Simulation summary

## amorphous indium zinc oxide with an atomic In:Zn ratio of 1:5, Zn atom (bonded to 4 O; 1.92 Å from the defect) at an O vacancy (charge +2; the missing O was bonded to 4 Zn; nearest metals Zn at 1.9 Å, Zn at 2.2 Å, Zn at 2.5 Å, Zn at 2.5 Å and Zn at 3.3 Å)
r²SCAN results
remark: such values missed their lab check; a learned potential made the glass
quadrupole coupling C_Q of ⁶⁷Zn: -17.2 MHz
field-gradient asymmetry η: 0.31

## amorphous Ga-Zn oxide (Ga:Zn = 1:5), Zn atom (bonded to 5 O and 1 H; to 5 O without the defect; 2.05 Å from the defect) at an O vacancy with one H 2.4 Å away (charge -1; as H on metal; the missing O was bonded to 4 Zn; the metals nearest to the vacant site are Zn at 1.6 Å, Zn at 1.6 Å, Zn at 1.8 Å, Zn at 2.3 Å and Zn at 3.2 Å)
LAK on r2SCAN geometries results
remark: such values missed their lab check; a learned potential made the glass; the structure isn't a minimum in HSE06; it may ionize in a larger cell; metals trap two of the electrons, and in HSE06 such forms are almost never as stable as charge +1; the sign means little, as η is near 1
quadrupole coupling C_Q of ⁶⁷Zn: 9.9 MHz

## amorphous gallium zinc oxide with an atomic Ga:Zn ratio of 1:1, Zn atom (bonded to 3 O; to 4 O without the defect; 2.38 Å from the defect) at an O vacancy (charge +2; the missing O was bonded to 1 Ga and 2 Zn; nearest metals Ga at 2.3 Å, Zn at 2.4 Å, Zn at 2.9 Å, Ga at 2.9 Å and Ga at 3.1 Å)
r²SCAN results
remark: such values missed their lab check; a learned potential made the glass
quadrupole coupling C_Q of ⁶⁷Zn: 55.3 MHz
field-gradient asymmetry η: 0.31

## amorphous gallium zinc oxide with an atomic Ga:Zn ratio of 1:2, Zn atom (bonded to 4 O at 1.85 to 2.08 Å), undefected host, quenched structure no. 7
r2SCAN with semicore states results
remark: such values missed their lab check; a learned potential made the glass
quadrupole coupling C_Q of ⁶⁷Zn: 30.3 MHz